Compound; Space group; Functional; Result
monoclinic Pu2NaRbI8; No. 10; r²SCAN+U; "magnitude of CQ(Na) 1.87 MHz; highest-frequency Na NQR line 0.981 MHz"
monoclinic Cu3KF8; No. 12; HSE06; theoretical lowest direct bandgap 2.67 eV
Fe2PtAu; Pmmm; r2SCAN; Fermi-level DOS including spin-orbit effects 0.52 per eV per atom
Yb2(C3H2O6)3·6H2O; R32; HSE06; theoretical lowest direct bandgap 4.22 eV